| compound | space group | system | functional | remark | result |
|---|---|---|---|---|---|
| zinc blende GaAs | No. 216 | (Zn_Ga + Sn_Ga) complex, charge-state-specific ground-state geometry | DD-r2SCAN | - | relaxation volume in charge state 0 10.2 Å³; minimum dE_f/dε over defect orientations for biaxial tensile strain in the (001) plane, charge state 0 -55 meV/%; maximum dE_f/dε over defect orientations for biaxial tensile strain in the (001) plane, charge state 0 -53 meV/%; lowest slope of formation energy vs. tensile strain among defect orientations, uniaxial stress along [110], charge 0 -28 meV/%; strain derivative of the defect formation energy for uniaxial stress along [110] (tensile strain positive), charge state 0, maximum over defect orientations -26 meV/% |
| a single Fe adatom on monolayer h-BN | - | unreacted with the surface | r2SCAN+rVV10 | this method missed its lab check | energy required to remove the adatom from the surface to vacuum as a free atom 0.39 eV |
| monoclinic ZrO2 | No. 14 | Be_Zr, charge -1, spin 1/2, about C1 symmetry, nucleus: O with 3 Zr at 2.06 to 2.12 Å, 2.86 Å from the atom with the most spin | PBEsol on HSE06 geometries | this charge is never the stable one | ¹⁷O hyperfine coupling (Axx + Ayy + Azz)/3 -3.91 MHz; uniaxial hyperfine constant b of the oxygen-17 nucleus (A∥ = a + 2b) -3.79 MHz; ¹⁷O quadrupole coupling constant -0.79 MHz; spin density integrated over the atom's Voronoi cell 0.022 electrons |
| wurtzite AlN | P63mc | Y on Al's site next to interstitial N, charge 0, spin 1/2, about Cs symmetry, nucleus: Y with 6 N at 2.16 to 2.86 Å, part of the defect, 2.28 Å from the atom with the most spin | r2SCAN on HSE06 geometries | - | spin density integrated over the atom's Voronoi cell 0.042 electrons |
| MoBr4(ads) → MoBr3(ads) + Br(ads) on Si-terminated tetragonal MoSi2(112), CH3-precovered at 6.5 nm⁻² | - | surface cell area 1.24 nm² | harmonic transition-state theory on rev-vdW-DF2 | this method missed its lab check on clean surfaces' barriers; the surface itself rearranges; the layer rearranges into a higher form than its reference, and a lower one may exist; an adsorbed state may be short-lived; the layer has a lower arrangement that the search missed; may include a further rebuilding of the surface; may be too fast, as any rise to the separated fragments isn't counted | log10(k1/s⁻¹), forward step, T = 200 °C 2.2; log10(k1/s⁻¹), forward step, T = 300 °C 3.6; log10(k1/s⁻¹), forward step, T = 400 °C 4.5 |
| Si0.5Ge0.5(100)-(2×1), with one H on each dimer atom | - | etch step (*Si)Ge(OH)3 + H2O(g) + H2O(g) → *SiH + Ge(OH)4(g) + H2O(g) (H2O breaking the last Ge-Si back bond, with a second H2O as the proton's relay; once the site has reacted with 2 H2O), at the Ge that starts bonded to O at 1.78, O at 1.79, O at 1.80 and Si at 2.39 Å, whose 2.39 Å bond breaks, 1.22 nm² cell | r2SCAN+rVV10 | one random arrangement of the alloy | ZPE correction to the activation energy from the adsorbed state -0.03 eV; ΔZPE (separated reactants → TS) 0.19 eV; zero-point vibrational energy (ZPVE) correction to the coadsorption energy of the two unreacted molecules 0.22 eV |
| 4H-SiC | No. 186 | Pd_Si, 4H polytype, charge +1, spin 1/2, on the hexagonal site of Si, about C3v symmetry, nucleus: Si with 4 C at 1.88 to 1.89 Å, 4.63 Å from the atom with the most spin, mean of 3 alike | hybrid DFT (HSE06) | - | spin density integrated over the atom's Voronoi cell 0.004 electrons; local p-channel spin population (PAW-sphere projection) 0.002 electrons; d contribution to the site's PAW-sphere spin magnetisation 0.001 electrons |
| aqueous oxidation of the Ge-H bond of GeH2(SiH3)-H (a SiGe cluster model) by H2O2 with NH3 | - | 3 extra explicit H2O, preassociated etchant at 1 mol/L, concerted oxidation | PBE0-D3(BJ)/SMD//B3LYP-D4 | this method missed its lab check; the change with temperature is unreliable; B3LYP-D4 and ωB97M-V disagree, so the saddle may be misplaced; ωB97M-V's barriers for Ge and SiGe are far above those from measured etch rates | log10 k (Eyring, per bond, k in s⁻¹, 80 °C, 1 M preassociated etchant) -8.1 |
| ZnGaInO4 | P2/m, #10 | substitutional technetium impurity at the gallium site, Ga and Zn ordered in rows, charge +1, spin 3/2, about Cs symmetry, nucleus: Tc with 5 O at 1.89 to 2.09 Å, part of the defect and with the most spin | r2SCAN on HSE06 geometries | - | spin density integrated over the atom's Voronoi cell 2.262 electrons |
| TaClF4···HCl precursor complex on the gas-phase protolysis pathway to TaCl2F3 + HF | - | singlet state | PW6B95-D3(BJ)//ωB97X-D3(BJ) | not checked against measurements | relative enthalpy ΔH at 298 K (isolated reactants taken as zero) -25.8 kJ/mol |
| ordered Sc0.125Al0.875N | No. 8 | Ce_Al, ordered alloy, Wyckoff position 2a, coordinated by 4 N at an average distance of 1.91 Å | r2SCAN with HSE06 band edges | not checked against measurements | E_ZPL (hole capture, initial charge 0) 2.83 eV; Franck–Condon shift for hole capture at charge 0 0.60 eV; average phonon energy for hole capture in charge state 0 79 meV; S (Huang–Rhys, lower bound) for h⁺ capture at q = 0 7.6; classical barrier height Eb for nonradiative h⁺ capture at q = 0 2.07 eV; PL FWHM (300 K, hole capture, initial charge 0) 0.54 eV |
| hydroxylated α-Al2O3(0001), with 15.3 bridging OH per nm² | - | gain peak (mostly the antisymmetric C-H stretch of CH2 bonded to two C) in the infrared difference spectrum (after less before, reacting groups only, field normal to the surface, 20 cm-1 line width) of the step O-H* + Si(nPr)Cl3 → O-Si(nPr)Cl2* + HCl, 1.4 nm² cell | r2SCAN+rVV10 | not checked against measurements; the product may have lower forms | increase in infrared intensity per cell (equivalent single line of the same height) 14 km/mol |